First-principles data

| Compound | Case | Method | Remark | Result |
|---|---|---|---|---|
| amorphous gallium zinc oxide with an atomic Ga:Zn ratio of 5:1 | O atom (bonded to 3 Ga; 3.67 Å from the defect) at interstitial H (charge -1; as H on metal; nearest metals Zn at 1.6 Å, Ga at 1.8 Å, Ga at 2.7 Å, Ga at 2.8 Å and Ga at 2.8 Å) | HSE06 on r2SCAN geometries | such values missed their lab check; a learned potential made the glass; usually not the lowest form at this charge | ¹⁷O NMR quadrupolar coupling parameter C_Q 5.72 MHz |
| a-In₂O₃ | O atom (bonded to 4 In at 2.11 to 2.26 Å) (the higher in coupling of 2 such), melt-quench model no. 6, without defects | r²SCAN | such values missed their lab check; a learned potential made the glass | ¹⁷O NMR quadrupolar coupling parameter C_Q -0.98 MHz; asymmetry ηQ of the quadrupole coupling tensor 0.72 |
| amorphous gallium zinc oxide with an atomic Ga:Zn ratio of 1:2 | O atom (bonded to 2 Ga and 1 Zn; 1.77 Å from the defect) at interstitial H (charge -1; as a hydroxyl; nearest metals Zn at 2.4 Å, Ga at 2.6 Å, Zn at 2.6 Å, Ga at 2.6 Å and Zn at 3.0 Å) | r²SCAN | such values missed their lab check; a learned potential made the glass; metals trap two of the electrons, and in HSE06 such forms are almost never as stable as charge +1 | ¹⁷O NMR quadrupolar coupling parameter C_Q 4.26 MHz; asymmetry ηQ of the quadrupole coupling tensor 0.85 |
| amorphous indium gallium oxide with an atomic In:Ga ratio of 3:1 | O atom (bonded to 4 In; 3.51 Å from the defect) at interstitial H (charge +1; as a hydroxyl; nearest metals In at 2.5 Å, In at 2.7 Å, In at 2.9 Å, In at 3.0 Å and In at 3.1 Å) | r²SCAN | such values missed their lab check; a learned potential made the glass | ¹⁷O NMR quadrupolar coupling parameter C_Q 1.90 MHz; asymmetry ηQ of the quadrupole coupling tensor 0.86 |
| amorphous In-Ga-Zn oxide (In:Ga:Zn = 5:1:6) | O atom (bonded to 3 In; 3.99 Å from the defect) at interstitial H (charge -1; as a hydroxyl; nearest metals Zn at 2.2 Å, Zn at 2.4 Å, In at 2.5 Å, Zn at 2.7 Å and In at 2.7 Å) | r²SCAN | such values missed their lab check; a learned potential made the glass; it may ionize in a larger cell; metals trap two of the electrons, and in HSE06 such forms are almost never as stable as charge +1 | ¹⁷O NMR quadrupolar coupling parameter C_Q 5.38 MHz; asymmetry ηQ of the quadrupole coupling tensor 0.30 |
| In-Ga-Zn oxide (amorphous, 2:1:3 metal atomic ratio) | O atom (bonded to 1 In, 1 Ga and 1 Zn at 1.87 to 2.12 Å), melt-quench model no. 4, without defects | HSE06 on r2SCAN geometries | such values missed their lab check; a learned potential made the glass | ¹⁷O NMR quadrupolar coupling parameter C_Q 5.98 MHz |
| amorphous indium gallium oxide with an atomic In:Ga ratio of 2:1 | O atom (bonded to 2 In and 2 Ga at 1.91 to 2.26 Å), melt-quench model no. 7, without defects | HSE06 on r2SCAN geometries | such values missed their lab check; a learned potential made the glass | ¹⁷O NMR quadrupolar coupling parameter C_Q -1.55 MHz |
| In-Ga-Zn oxide (amorphous, 3:2:1 metal atomic ratio) | O atom (bonded to 3 Ga and 1 Zn; 2.68 Å from the defect) at interstitial H (charge -1; as H on metal; nearest metals In at 1.8 Å, Ga at 2.0 Å, Zn at 2.0 Å, Ga at 2.8 Å and Ga at 3.1 Å) | r²SCAN | such values missed their lab check; a learned potential made the glass; usually not the lowest form at this charge | ¹⁷O NMR quadrupolar coupling parameter C_Q -1.89 MHz; asymmetry ηQ of the quadrupole coupling tensor 0.21 |
| amorphous indium gallium oxide with an atomic In:Ga ratio of 1:5 | O atom (bonded to 3 Ga at 1.80 to 1.89 Å), melt-quench model no. 8, without defects | r²SCAN | such values missed their lab check; a learned potential made the glass | ¹⁷O NMR quadrupolar coupling parameter C_Q 4.65 MHz; asymmetry ηQ of the quadrupole coupling tensor 0.46 |
| In-Ga-Zn oxide (amorphous, 4:1:1 metal atomic ratio) | O atom (bonded to 1 In, 1 Ga and 1 Zn at 1.82 to 2.23 Å), melt-quench model no. 7, without defects | HSE06 on r2SCAN geometries | such values missed their lab check; a learned potential made the glass | ¹⁷O NMR quadrupolar coupling parameter C_Q 6.19 MHz |
| amorphous InGaZnO₄ with a low mass density of 5.53 g cm⁻³ | O atom (bonded to 1 In, 1 Ga and 2 Zn; 3.44 Å from the defect) at an O vacancy holding one H (charge -1; as H on metal; the missing O was bonded to 1 Ga and 2 Zn; nearest metals Zn at 1.2 Å, Zn at 1.8 Å, Ga at 1.9 Å, Zn at 3.3 Å and Ga at 3.8 Å) | r²SCAN | such values missed their lab check; a learned potential made the glass; it may ionize in a larger cell; metals trap two of the electrons, and in HSE06 such forms are almost never as stable as charge +1 | ¹⁷O NMR quadrupolar coupling parameter C_Q 2.12 MHz; asymmetry ηQ of the quadrupole coupling tensor 0.67 |
| amorphous gallium zinc oxide with an atomic Ga:Zn ratio of 2:1 | O atom (bonded to 2 Ga and 1 Zn; 3.44 Å from the defect) at interstitial H (charge -1; as H on metal; nearest metals Ga at 1.6 Å, Ga at 2.7 Å, Zn at 2.8 Å, Zn at 3.0 Å and Ga at 3.0 Å) | r²SCAN | such values missed their lab check; a learned potential made the glass; usually not the lowest form at this charge; includes a lasting rearrangement of the glass | ¹⁷O NMR quadrupolar coupling parameter C_Q 5.60 MHz; asymmetry ηQ of the quadrupole coupling tensor 0.33 |
| amorphous In-Ga-Zn oxide (In:Ga:Zn = 2:3:1) | O atom (bonded to 2 Ga and 1 Zn; 2.74 Å from the defect) at an O vacancy holding one H (charge +1; as H on metal; the missing O was bonded to 2 Ga and 1 Zn; nearest metals Ga at 1.7 Å, Zn at 2.2 Å, Ga at 2.2 Å, Zn at 2.8 Å and Ga at 3.2 Å) | LAK on r2SCAN geometries | such values missed their lab check; a learned potential made the glass; includes a lasting rearrangement of the glass | ¹⁷O NMR quadrupolar coupling parameter C_Q 4.49 MHz |
| amorphous indium gallium oxide with an atomic In:Ga ratio of 1:2 | O atom (bonded to 1 In and 2 Ga; 3.27 Å from the defect) at interstitial H (charge -1; as a hydroxyl; nearest metals Ga at 2.3 Å, Ga at 2.4 Å, Ga at 2.6 Å, Ga at 3.0 Å and In at 3.3 Å) | HSE06 on r2SCAN geometries | such values missed their lab check; a learned potential made the glass; metals trap two of the electrons, and in HSE06 such forms are almost never as stable as charge +1 | ¹⁷O NMR quadrupolar coupling parameter C_Q 4.28 MHz |
| amorphous gallium zinc oxide with an atomic Ga:Zn ratio of 1:5 | O atom (bonded to 4 Zn; 2.59 Å from the defect) at an O vacancy with one H 2.3 Å away (charge -1; as H on metal; the missing O was bonded to 1 Ga and 3 Zn; the metals nearest to the vacant site are Zn at 1.3 Å, Ga at 1.5 Å, Zn at 2.0 Å, Zn at 2.4 Å and Zn at 3.5 Å) | HSE06 on r2SCAN geometries | such values missed their lab check; a learned potential made the glass; metals trap two of the electrons, and in HSE06 such forms are almost never as stable as charge +1 | ¹⁷O NMR quadrupolar coupling parameter C_Q 3.02 MHz |
| amorphous indium zinc oxide with an atomic In:Zn ratio of 5:1 | O atom (bonded to 3 In at 2.18 to 2.26 Å), melt-quench model no. 4, without defects | r²SCAN | such values missed their lab check; a learned potential made the glass | ¹⁷O NMR quadrupolar coupling parameter C_Q 2.15 MHz; asymmetry ηQ of the quadrupole coupling tensor 0.43 |
| In-Ga-Zn oxide (amorphous, 10:1:1 metal atomic ratio) | O atom (bonded to 3 In and 1 Zn; 2.89 Å from the defect) at interstitial H (charge -1; as H on metal; nearest metals In at 1.8 Å, In at 2.8 Å, Zn at 2.9 Å, Ga at 3.2 Å and In at 3.2 Å) | LAK on r2SCAN geometries | such values missed their lab check; a learned potential made the glass; usually not the lowest form at this charge; includes a lasting rearrangement of the glass | ¹⁷O NMR quadrupolar coupling parameter C_Q 1.21 MHz |
| In-Ga-Zn oxide (amorphous, 1:4:1 metal atomic ratio) | O atom (bonded to 1 In and 2 Ga; 3.93 Å from the defect) at an O vacancy holding one H (charge -1; as H on metal; the missing O was bonded to 1 In and 2 Ga; nearest metals In at 1.8 Å, Ga at 1.8 Å, Ga at 2.4 Å, Ga at 3.2 Å and Ga at 3.3 Å) | r²SCAN | such values missed their lab check; a learned potential made the glass; metals trap two of the electrons, and in HSE06 such forms are almost never as stable as charge +1 | ¹⁷O NMR quadrupolar coupling parameter C_Q 6.14 MHz; asymmetry ηQ of the quadrupole coupling tensor 0.32 |
| amorphous In-Ga-Zn oxide (In:Ga:Zn = 3:1:2) | O atom (neighbours Zn at 2.04 Å (which has 5 O), In at 2.10 Å (5 O), In at 2.18 Å (5 O), In at 2.28 Å (5 O); 2.36 Å from the defect) at an O vacancy (charge +2; the missing O was bonded to 4 In; nearest metals In at 2.3 Å, In at 2.4 Å, In at 2.5 Å, In at 2.6 Å and Ga at 3.5 Å) | r²SCAN | such values missed their lab check; a learned potential made the glass | ¹⁷O NMR quadrupolar coupling parameter C_Q 3.89 MHz; asymmetry ηQ of the quadrupole coupling tensor 0.53 |
| amorphous indium zinc oxide with an atomic In:Zn ratio of 1:2 | O atom (bonded to 2 In and 2 Zn; 2.78 Å from the defect) at an O vacancy with two H 4.3 Å away (charge 0; as two H on metals; the missing O was bonded to 4 In; the metals nearest to the vacant site are In at 2.2 Å, In at 2.7 Å, In at 2.7 Å, In at 2.9 Å and Zn at 3.0 Å) | LAK on r2SCAN geometries | such values missed their lab check; a learned potential made the glass; includes a lasting rearrangement of the glass | ¹⁷O NMR quadrupolar coupling parameter C_Q 1.60 MHz |
| amorphous Ga2O3 | O atom (bonded to 3 Ga; 2.54 Å from the defect) at an O vacancy (charge 0; the missing O was bonded to 4 Ga; nearest metals Ga at 2.0 Å, Ga at 2.1 Å, Ga at 2.3 Å, Ga at 2.3 Å and Ga at 3.1 Å) | LAK on r2SCAN geometries | such values missed their lab check; a learned potential made the glass | ¹⁷O NMR quadrupolar coupling parameter C_Q 3.86 MHz |
| amorphous In-Ga-Zn oxide (In:Ga:Zn = 1:3:2) | O atom (bonded to 2 In and 2 Ga; 3.88 Å from the defect) at an O vacancy (charge +2; the missing O was bonded to 2 Ga and 1 Zn; nearest metals Ga at 2.0 Å, Zn at 2.2 Å, Ga at 2.2 Å, Ga at 2.9 Å and Ga at 2.9 Å) | LAK on r2SCAN geometries | such values missed their lab check; a learned potential made the glass | ¹⁷O NMR quadrupolar coupling parameter C_Q -2.56 MHz |
| In-Ga-Zn oxide (amorphous, 1:1:2 metal atomic ratio) | O atom (bonded to 2 In, 1 Ga and 1 Zn; 2.92 Å from the defect) at interstitial H (charge -1; as H on metal; nearest metals Zn at 1.8 Å, Zn at 1.8 Å, Zn at 2.5 Å, Zn at 2.7 Å and In at 3.0 Å) | r²SCAN | such values missed their lab check; a learned potential made the glass; usually not the lowest form at this charge | ¹⁷O NMR quadrupolar coupling parameter C_Q 2.77 MHz; asymmetry ηQ of the quadrupole coupling tensor 0.38 |
| amorphous In-Ga-Zn oxide (In:Ga:Zn = 1:1:4) | O atom (bonded to 2 In and 2 Zn; 3.44 Å from the defect) at an O vacancy (charge +2; the missing O was bonded to 1 In and 3 Zn; nearest metals Zn at 1.8 Å, Zn at 2.0 Å, Zn at 2.2 Å, In at 2.4 Å and Ga at 3.5 Å) | LAK on r2SCAN geometries | such values missed their lab check; a learned potential made the glass | ¹⁷O NMR quadrupolar coupling parameter C_Q -1.75 MHz |